First-principles data

SCAN+rVV10 gives Sr$_{5}$MgIn$_{4}$ [P4/mmm] (remark: doubtful: it includes the strain energy of another functional's geometry) a formation energy of -0.51 eV atom⁻¹.

r2SCAN predicts that HfZr$_{7}$N$_{8}$O$_{4}$ [Imm2] has a formation energy of -2.37 eV atom⁻¹.